At the r²SCAN level, a Zn atom (bonded to 4 O; 3.47 Å from the defect) at an O vacancy (charge 0; the missing O was bonded to 1 In and 3 Zn; nearest metals Zn at 1.7 Å, Zn at 1.7 Å, Zn at 1.7 Å, In at 2.5 Å and In at 3.4 Å) in amorphous In-Zn oxide (In:Zn = 1:5) (remark: such values missed their lab check; a learned potential made the glass) shows a quadrupole coupling C_Q of ⁶⁷Zn of -20.0 MHz and a field-gradient asymmetry η of 0.53. At the LAK on r2SCAN geometries level, a Zn atom (with a share of the trapped electrons; neighbours O at 1.93, 1.94 and 2.04 Å; nearest metal Zn at 2.83 Å; 1.55 Å from the defect) at an O vacancy (charge 0; the missing O was bonded to 3 In and 1 Zn; nearest metals Zn at 1.5 Å, In at 2.1 Å, In at 2.1 Å, In at 2.6 Å and In at 3.5 Å) in amorphous InGaZnO_x (In/Ga/Zn molar ratio 2/1/1) (remark: such values missed their lab check; a learned potential made the glass; it may ionize in a larger cell) shows a quadrupole coupling C_Q of ⁶⁷Zn of -16.4 MHz and a field-gradient asymmetry η of 0.70. At the HSE06 on r2SCAN geometries level, a Zn atom (bonded to 4 O; 3.18 Å from the defect) at interstitial H (charge -1; as H on metal; nearest metals Zn at 1.6 Å, In at 1.8 Å, Zn at 2.4 Å, Zn at 2.9 Å and Zn at 3.1 Å) in amorphous In-Zn-O with In:Zn = 1:2 (remark: such values missed their lab check; a learned potential made the glass; usually not the lowest form at this charge) shows a quadrupole coupling C_Q of ⁶⁷Zn of 24.0 MHz. At the r2SCAN with semicore states level, a Zn atom (bonded to 4 O at 1.94 to 2.02 Å) in amorphous Ga-Zn-O with Ga:Zn = 1:2 (pristine structure from quench run 4) (remark: such values missed their lab check; a learned potential made the glass; the sign means little, as η is near 1) shows a quadrupole coupling C_Q of ⁶⁷Zn of 15.9 MHz. According to LAK on r2SCAN geometries, a Zn atom (neighbours O at 1.96, 2.04, 2.10 and 2.30 Å; H at 1.68 Å; nearest metal Zn at 2.67 Å; 1.68 Å from the defect) at interstitial H (charge -1; as H on metal; nearest metals Zn at 1.7 Å, Zn at 1.8 Å, Zn at 2.8 Å, Zn at 3.3 Å and Zn at 3.4 Å) in amorphous Ga-Zn oxide (Ga:Zn = 1:5) (remark: such values missed their lab check; a learned potential made the glass; usually not the lowest form at this charge) has a quadrupole coupling C_Q of ⁶⁷Zn of -19.4 MHz and a field-gradient asymmetry η of 0.24. At the HSE06 on r2SCAN geometries level, a Zn atom (bonded to 4 O; 3.66 Å from the defect) (the lower in coupling of 2 such) at an O vacancy holding one H (charge -1; as H on metal; the missing O was bonded to 1 In and 2 Zn; nearest metals Zn at 1.7 Å, Zn at 1.9 Å, In at 2.1 Å, Zn at 3.3 Å and Zn at 3.5 Å) in amorphous In-Zn-O with In:Zn = 1:1 (remark: such values missed their lab check; a learned potential made the glass; it may ionize in a larger cell; metals trap two of the electrons, and in HSE06 such forms are almost never as stable as charge +1) shows a quadrupole coupling C_Q of ⁶⁷Zn of -21.1 MHz. According to r²SCAN, a Zn atom (bonded to 4 O; 3.61 Å from the defect) at an O vacancy (charge +2; the missing O was bonded to 2 In and 1 Ga; nearest metals Ga at 2.0 Å, In at 2.2 Å, In at 2.5 Å, Ga at 3.3 Å and Zn at 3.6 Å) in amorphous InGaZnO_x (In/Ga/Zn molar ratio 2/1/2) (remark: such values missed their lab check; a learned potential made the glass; includes a lasting rearrangement of the glass) has a quadrupole coupling C_Q of ⁶⁷Zn of -20.9 MHz and a field-gradient asymmetry η of 0.60. According to HSE06 on r2SCAN geometries, a Zn atom (bonded to 5 O; to 4 O without the defect; 3.85 Å from the defect) at an O vacancy (charge +2; the missing O was bonded to 2 Ga and 2 Zn; nearest metals Ga at 1.7 Å, Zn at 2.1 Å, Ga at 2.5 Å, Zn at 2.7 Å and Ga at 3.1 Å) in InGaZnO4 (amorphous, low density, 4.75 g/cm³) (remark: such values missed their lab check; a learned potential made the glass; includes a lasting rearrangement of the glass; the sign means little, as η is near 1) has a quadrupole coupling C_Q of ⁶⁷Zn of -19.4 MHz. According to HSE06 on r2SCAN geometries, a Zn atom (bonded to 4 O; 3.13 Å from the defect) at an O vacancy holding one H (charge -1; as H on metal; the missing O was bonded to 1 In, 1 Ga and 1 Zn; nearest metals Zn at 2.2 Å, Ga at 2.2 Å, In at 2.5 Å, Ga at 2.8 Å and Zn at 3.1 Å) in amorphous InGaZnO_x (In/Ga/Zn molar ratio 1/4/1) (remark: such values missed their lab check; a learned potential made the glass; it may ionize in a larger cell; metals trap two of the electrons, and in HSE06 such forms are almost never as stable as charge +1) has a quadrupole coupling C_Q of ⁶⁷Zn of -18.3 MHz. At the HSE06 on r2SCAN geometries level, a Zn atom (bonded to 4 O; 3.30 Å from the defect) at an O vacancy holding one H (charge +1; as H on metal; the missing O was bonded to 1 In and 2 Zn; nearest metals Zn at 1.8 Å, In at 2.0 Å, Zn at 2.6 Å, Zn at 3.4 Å and Zn at 3.4 Å) in amorphous InGaZnO_x (In/Ga/Zn molar ratio 2/1/3) (remark: such values missed their lab check; a learned potential made the glass) shows a quadrupole coupling C_Q of ⁶⁷Zn of -30.0 MHz. According to HSE06 on r2SCAN geometries, a Zn atom (neighbours O at 1.92, 2.02 and 2.03 Å; H at 1.64 Å; nearest metal Zn at 2.74 Å; 1.64 Å from the defect) at interstitial H (charge -1; as H on metal; nearest metals Zn at 1.6 Å, Zn at 1.7 Å, Zn at 2.7 Å, In at 2.9 Å and Zn at 3.2 Å) in amorphous In-Zn-O with In:Zn = 1:3 (remark: such values missed their lab check; a learned potential made the glass; usually not the lowest form at this charge; includes a lasting rearrangement of the glass) has a quadrupole coupling C_Q of ⁶⁷Zn of 23.2 MHz and a field-gradient asymmetry η of 0.65. According to LAK on r2SCAN geometries, a Zn atom (bonded to 4 O; 3.77 Å from the defect) at an O vacancy (charge +2; the missing O was bonded to 1 Ga and 2 Zn; nearest metals Zn at 2.4 Å, Zn at 2.5 Å, Ga at 3.0 Å, Zn at 3.1 Å and Ga at 3.3 Å) in amorphous In-Ga-Zn oxide (In:Ga:Zn = 1:1:2) (remark: such values missed their lab check; a learned potential made the glass) has a quadrupole coupling C_Q of ⁶⁷Zn of -24.1 MHz. At the r²SCAN level, a Zn atom (bonded to 4 O; to 3 O without the defect; 2.95 Å from the defect) at an O vacancy holding one H (charge +1; as H on metal; the missing O was bonded to 2 Ga and 1 Zn; nearest metals Ga at 1.8 Å, Ga at 2.7 Å, Zn at 3.0 Å, Zn at 3.5 Å and Ga at 3.6 Å) in amorphous Ga-Zn oxide (Ga:Zn = 1:1) (remark: such values missed their lab check; a learned potential made the glass) shows a quadrupole coupling C_Q of ⁶⁷Zn of -27.9 MHz and a field-gradient asymmetry η of 0.16. At the r²SCAN level, a Zn atom (bonded to 4 O; 3.37 Å from the defect) at an O vacancy holding one H (charge +1; as H on metal; the missing O was bonded to 1 Ga and 2 Zn; nearest metals Zn at 1.8 Å, Ga at 1.8 Å, Ga at 2.8 Å, Zn at 2.9 Å and Zn at 3.4 Å) in amorphous InGaZnO_x (In/Ga/Zn molar ratio 1/3/6) (remark: such values missed their lab check; a learned potential made the glass; the sign means little, as η is near 1) shows a quadrupole coupling C_Q of ⁶⁷Zn of 15.1 MHz and a field-gradient asymmetry η of 1. At the HSE06 on r2SCAN geometries level, a Zn atom (bonded to 4 O; 2.60 Å from the defect) at interstitial H (charge +1; as a hydroxyl; nearest metals Zn at 2.4 Å, Zn at 2.6 Å, In at 2.7 Å, In at 2.9 Å and In at 2.9 Å) in amorphous In-Zn-O with In:Zn = 2:1 (remark: such values missed their lab check; a learned potential made the glass; the sign means little, as η is near 1) shows a quadrupole coupling C_Q of ⁶⁷Zn of 27.8 MHz. At the LAK on r2SCAN geometries level, a Zn atom (neighbours O at 1.91, 2.02, 2.16 and 2.16 Å; H at 1.73 Å; nearest metal In at 2.98 Å; 1.73 Å from the defect) at an O vacancy with one H 3.6 Å away (charge -1; as H on metal; the missing O was bonded to 2 In, 1 Ga and 1 Zn; the metals nearest to the vacant site are Zn at 1.8 Å, In at 1.8 Å, Zn at 2.5 Å, In at 2.7 Å and In at 3.5 Å) in amorphous In-Ga-Zn oxide (In:Ga:Zn = 4:1:1) (remark: such values missed their lab check; a learned potential made the glass; it may ionize in a larger cell; metals trap two of the electrons, and in HSE06 such forms are almost never as stable as charge +1; the sign means little, as η is near 1) shows a quadrupole coupling C_Q of ⁶⁷Zn of 19.6 MHz and a field-gradient asymmetry η of 0.88. At the HSE06 on r2SCAN geometries level, a Zn atom (bonded to 5 O; 2.80 Å from the defect) at interstitial H (charge +1; as a hydroxyl; nearest metals Ga at 2.4 Å, Ga at 2.8 Å, Ga at 2.8 Å, Zn at 2.8 Å and Ga at 2.9 Å) in amorphous InGaZnO_x (In/Ga/Zn molar ratio 1/2/1) (remark: such values missed their lab check; a learned potential made the glass; includes a lasting rearrangement of the glass; the sign means little, as η is near 1) shows a quadrupole coupling C_Q of ⁶⁷Zn of -7.5 MHz. According to HSE06 on r2SCAN geometries, a Zn atom (bonded to 4 O; 2.82 Å from the defect) at interstitial H (charge -1; as H on metal; nearest metals Zn at 1.7 Å, In at 2.0 Å, Zn at 2.8 Å, In at 3.3 Å and Zn at 3.4 Å) in amorphous InGaZnO_x (In/Ga/Zn molar ratio 1/1/4) (remark: such values missed their lab check; a learned potential made the glass; usually not the lowest form at this charge) has a quadrupole coupling C_Q of ⁶⁷Zn of 22.4 MHz.